[r2SCAN meta-GGA] Mo2CoS4 (space group No. 12), (001) facet, 10.8 Å thick (remark: doubtful: it includes the strain energy of another functional's geometry): surface energy = 2.1 J/m²
[PBE+D3(BJ)] In2SbBi (space group No. 99): volume = 28 Å³ per atom
[r2SCAN+D3(BJ)] ordered In0.5Ga0.5Se (space group No. 156), 2D slab, 2L: theoretical band gap = 1.4 eV
[r2SCAN meta-GGA] Co, film with its surfaces parallel to the (0001) planes, film thickness ~14 Å: density of states within about 0.2 eV of the Fermi level = 0.741 states/eV per atom, spin polarisation near the Fermi level = -65.50 %, largest spin moment on one atom = 2.000 μB
[DFT (PBE)] GaNbO4 (space group No. 12), (110) facet, 7.2 Å thick (remark: doubtful: it includes the strain energy of another functional's geometry): surface energy = 0.5 J/m²
[DFT (PBEsol)] 211 MAX phase Nb2CAl: density of states within about 0.4 eV of the Fermi level = 0.356 states/eV per atom
[DFT (PBEsol)] LuNi2B2C (space group I4/mmm), (100) surface, 6.9 Å film: work function = 4.4 eV
[optB88-vdW] α-cristobalite SiO2 (space group No. 92), neutral H_{i}, supercell of 24 atoms, under silicon-rich conditions (remark: doubtful: it includes the strain energy of another functional's geometry): formation energy = 2.5 eV
[vdW-DF-cx] SnSTe (space group No. 156): volume = 27 Å³ per atom
[revPBE] Sr2ZnTeO6 (space group No. 225): hole mass (harmonic mean over directions) = 1.105 m_e
[MACE-MPA-0 (machine-learned potential)] Co2FeAl (space group No. 123) (remark: without LO-TO splitting): highest zone-center phonon frequency = 307 cm⁻¹
[MACE-MPA-0 (machine-learned potential)] In5GaN6 (space group P3m1), neutral N vacancy (site 2 of 6), 36-atom cell, from the pure elements: formation energy = 1.1 eV
[PBE+D3(BJ)] Sb, film with its surfaces parallel to the (10-11) planes, film thickness ~11 Å (remark: doubtful: a label or description may not fit the structure that was computed): density of states within about 0.2 eV of the Fermi level = 0.139 states/eV per atom
[MACE-MPA-0 (machine-learned potential)] HfZrO4 (space group Pc): energy of mixing from HfO2 and ZrO2 in the P21/c structure = 1.570 meV/atom
[HSE06@PBE] ordered Ga0.75Al0.25As (space group No. 8), (010) facet, 8.1 Å thick: electron affinity = 3.6 eV
[r2SCAN meta-GGA] rutile GeO2 (space group P42/mnm), (101) surface, 12.1 Å film: electron affinity = 5.2 eV
[WC] GaAlO3 (space group R-3), (0001) surface, 13.4 Å film: electron affinity = 3.1 eV
[DFT (PBEsol)] WV3O8 (space group No. 25), N_{O} (site 5 of 6), doped with 6.25% nitrogen: density of states within about 0.4 eV of the Fermi level = 0.420 states/eV per atom, spin polarisation near the Fermi level = 29.31 %, net spin moment of the cell = 7.521 μB, largest spin moment on one atom = 1.268 μB
[rev-vdW-DF2] TaWSe4 (space group No. 187), neutral Va_{Se} (next to 3 W), 24-site supercell: mean outward shift of the defect site's first shell of neighbours = -0.068 Å, largest shift of a host atom = 0.083 Å
[r2SCAN meta-GGA] ordered Mg0.5Cd0.5S (space group No. 156), P_{S} (next to 1 Cd and 3 Mg), sublattice concentration 1/18: lattice constant a = 4.117 Å, lattice constant c = 6.577 Å, mean distance from the doped site to its 4 nearest neighbours = 2.556 Å, change in volume per atom = 0.542 %
[optB88-vdW] WVS4 (space group No. 12), 2D slab, 2L: density of states within about 0.2 eV of the Fermi level = 0.517 states/eV per atom
[DFT (PBE)] ScBN2 (space group No. 12), (110) facet, 7.8 Å thick: theoretical band gap = 1.9 eV
[PBE+D4] BaSi2 (space group Pnma) (remark: doubtful: it includes the strain energy of another functional's geometry): formation energy = -0.3 eV per atom [expt.: formation enthalpy = -36.6 kcal/mol (298 K)]
[DFT-LDA] ScZnInO4 (space group R3m), (11-20) surface, 8.6 Å film: ionization potential = 5.8 eV